DFT results

Rb3CaY3Te7 (space group P3m1) (species: Te, start: crystal) was studied in BEEF-vdW, where its mass fraction released as Te in the first step equals 39.4 %.

Sc₂MgNa₂Te₅ (space group P3m1, trigonal) was studied in r2SCAN+rVV10, where its mass fraction released as Te in the first step equals 16.0 %.